Computed values

Formula & Space group & Case & Method & Remark & Relative energy taking the Cm atomic ordering with 54% unlike-species pairs as zero [meV per atom] \\
\hline
GaAlB2N4 & P1 & P1 order with 54% unlike pairs & DFT-PBEsol & - & -45.78 \\
InAl$_2$GaAs$_3$Sb & Cm & Cm-type order, 46% pairs of dissimilar atoms & hybrid DFT (HSE06) & doubtful: it includes the strain energy of another functional's geometry & 0.149 \\